[r2SCAN meta-GGA] Ba5Zn6 in Cmmm: B0 = 22 GPa
[r2SCAN meta-GGA] Sr2V2O7 (distrontium divanadate) in C2/m: B0 = 65 GPa
[r2SCAN meta-GGA] Ni2RuIrAl4 in R-3m: B0 = 198 GPa
[r2SCAN+rVV10] Ti2NbSe6 in C2/m: B0 = 37 GPa
[r2SCAN meta-GGA] YMgCo in Cmcm: B0 = 53 GPa
[r2SCAN meta-GGA] La2AuZnGe2 in Pmm2: B0 = 82 GPa
[r2SCAN meta-GGA] SrCo2Al9 in P6/mmm: B0 = 91 GPa
[r2SCAN meta-GGA] Rb8Tl11 in R-3c: B0 = 10 GPa